Q: What does r²SCAN give for orthorhombic SrCaMgP₂ (Cmc2₁, no. 36)?
A: The magnetic moment per atom is 0.00 μB per atom.